| crystal | space group | case | method | result |
|---|---|---|---|---|
| Y2MnInC | P4/mmm | - | r2SCAN meta-GGA | first-neighbor distance r(Mn–C) 2.02 Å; first-neighbor distance r(Y–C) 2.50 Å; first-neighbor distance r(Y–In) 3.21 Å |
| Y4RuGa12 | Im-3m | - | r2SCAN meta-GGA | lightness in the CIE L*a*b* color space 79; colour parameter a* 3; colour coordinate b* 0.00; chroma (C*_ab) 3 |
| Pd5AuZn6 | Cmmm | - | r2SCAN meta-GGA | ε″ (interband, 0.5 eV) 31; ε″ (interband, 0.75 eV) 19; ε″ (interband, 1 eV) 15; ε″ (interband, 1.25 eV) 12; ε″ (interband, 1.5 eV) 9.8; ε″ (interband, 2 eV) 7.8 |
| Sn3AsS2 | I4/mmm | - | r2SCAN meta-GGA | density ρ 5.62 g/cc |
| UAs (uranium arsenide) | R-3m | - | r2SCAN meta-GGA | E_F-referenced center of mass of the occupied As 4p partial DOS -2.69 eV |
| Nd7VO4Se8 | Pbam | - | r2SCAN shifted to the HSE06 gap | n_a(589 nm) 2.57; refractive index at 589 nm for light polarized along b 2.38; refractive index along the c axis at 589 nm 2.53 |
| Nd2Br3 | C2/m | - | r2SCAN+rVV10 | electron band mass 1.40 m₀ |
| MnIrSb6 | C2/m | - | r2SCAN+rVV10 | D(E_F) with spin-orbit interaction 0.34 per eV per atom |
| NaAg2ScBr6 | R3 | - | HSE06 hybrid DFT | computed min. direct gap 3.61 eV; computed band gap in the presence of spin-orbit coupling 3.55 eV |
| CaCu3V4O12 | R-3 | - | r2SCAN+U | ⟨q_Bader⟩(Ca) 1.60 e; ⟨q_Bader⟩(Cu) 1.18 e; ⟨q_Bader⟩(V) 2.23 e; ⟨q_Bader⟩(O) -1.17 e |
| K6SrI8 | Fm-3m | - | HSE06 hybrid DFT | computed min. direct gap 5.13 eV; computed band gap in the presence of spin-orbit coupling 4.78 eV; computed lowest direct bandgap including spin-orbit interaction 4.78 eV |
| Y2AuZn | P4/mmm | - | r2SCAN meta-GGA | lightness in the CIE L*a*b* color space 73; colour parameter a* 3; colour coordinate b* 4; chroma (C*_ab) 5 |
| K2Er4Cu4S9 | C2/m | - | r2SCAN shifted to the HSE06 gap | refractive index at 589 nm in a direction 16° from the a axis 2.58; refractive index at 589 nm for light polarized along b 2.62; RI at 589 nm (36° from the c axis) 2.73 |
| CsK2PbCl5 | Immm | - | r2SCAN+rVV10 | formation enthalpy -1.97 eV atom⁻¹ |
| Pd3Ag2Sn | Cmmm | - | r2SCAN meta-GGA | first-neighbor distance r(Pd–Sn) 2.72 Å; first-neighbor distance r(Pd–Ag) 2.80 Å |
| YZr3Ru4 | R-3m | 99Ru Mössbauer spectrum | r2SCAN meta-GGA | site-averaged isomer shift δ_IS (rel. to Ru metal) -0.08 mm/s |